| crystal | symmetry | theory | result | expt. |
|---|---|---|---|---|
| C14 TiZn₂ (112̄2) surface | - | GGA-PBEsol | work function φ 4.24 eV | - |
| KAlO2 | Fd-3m | r²SCAN | ε_elec from r2SCAN 2.49 | - |
| Ca₃GeN₃ | R3̄ | r²SCAN | compression modulus 82 GPa | - |
| YAl2N3 | Cmc21 | r²SCAN | net magnetic moment μ 0.00 Bohr magnetons per atom | - |
| FeO | C2/c | r²SCAN+U | compression modulus 165 GPa | FeO (wüstite, Fm-3m): bulk modulus 154 GPa (isothermal, high-pressure XRD) |
| MgNi₃Ge₂ | P6₃/mmc | r²SCAN | density ρ 7.32 g cm⁻³; energy above the convex hull of competing phases 38 meV/atom; cohesive energy (E_coh) 4.20 eV/atom; DOS at the Fermi level 0.44 per eV per atom | - |
| CaYNi | Cmcm | r²SCAN | mean atomic volume 27.2 Å³ per atom | - |
| Fe₄Ti₂O₉ | Cc | r²SCAN+U | density ρ 4.92 g cm⁻³; energy above the convex hull of competing phases 27 meV/atom | - |